Computed values

With r²SCAN, we obtain for the (110) face of Cu2Sb-type manganese aluminum germanide (P4/nmm) a surface energy of 1.3 J/m².

With r²SCAN, we obtain for the (01-18) surface of Cs3TlI4 (R-3m) a surface energy of 0.1 J/m².

Calculations on the (001) surface of FeV2O4 (I41/amd) with r²SCAN yield a surface energy of 1.2 J/m².

Calculations on the (001) surface of MnPdPt2 (P4/mmm) with r²SCAN yield a surface energy of 1.9 J/m².

With r²SCAN, we obtain for the (010) face of Ca2PN3 (Cmce) a surface energy of 0.9 J/m².

With r²SCAN, we obtain for the (0001) face of AlSi3C3N (P3m1) (remark: may be polar) a surface energy of 3.8 J/m².

With PBEsol, we obtain for the (210) face of Mo3Fe (Pm-3n) a surface energy of 3.2 J/m².

With r²SCAN, we obtain for the (101) face of magnesium orthosilicate (Mg2SiO4) (Pnma) a surface energy of 0.9 J/m².

Calculations on the (11-1) face of Cs14(Te3)(PO4)4 (P1) with r²SCAN yield a surface energy of 0.2 J/m².

With r²SCAN, we obtain for the (20-1) face of Fe5Co3Ni2 (P2/m) a surface energy of 2.4 J/m².

With PBEsol, we obtain for the (111) face of Ni9Ge (P4/m) a surface energy of 2.5 J/m².

Calculations on the (201) face of sodium gallium hydride (NaGaH4) (Cmcm) with r²SCAN yield a surface energy of 0.2 J/m².

Calculations on the (110) face of chalcopyrite copper gallium diselenide with r2SCAN+rVV10 yield a surface energy of 0.6 J/m².

Calculations on the (101) surface of BaLu2Se4 (Pnma) with r²SCAN yield a surface energy of 0.7 J/m².

Calculations on the (114) surface of LaMn2Ge2H (I4mm) with r²SCAN yield a surface energy of 0.9 J/m².

With r²SCAN, we obtain for the (0001) face of Zr2Mn3Ge (P6_3/mmc) a surface energy of 2.2 J/m².

Calculations on the (105) face of SrFe2Si2 (I4/mmm) (ISPIN = 1) with PBEsol yield a surface energy of 1.5 J/m².

Calculations on the (0001) face of dimolybdenum carbide (Mo2C) (P-31m) with r²SCAN yield a surface energy of 3.0 J/m².

With r²SCAN, we obtain for the (100) face of LiZr2Co4Pd2In3 (Immm) a surface energy of 1.6 J/m².

Calculations on the (101) surface of SnGe (P21/m) with r²SCAN yield a surface energy of 0.8 J/m².

With r²SCAN, we obtain for the (10-10) face of Ge5Si3O16 (P3_121) a surface energy of 1.3 J/m².

Calculations on the (041) face of Ti2TaO2N3 (Cmcm) with r²SCAN yield a surface energy of 1.2 J/m².

With r²SCAN, we obtain for the (31-2) face of Si2B11P (Cm) (remark: may be polar) a surface energy of 2.9 J/m².

Calculations on the (001) face of Sr2Th4H13 (Pmm2) with r²SCAN yield a surface energy of 0.6 J/m².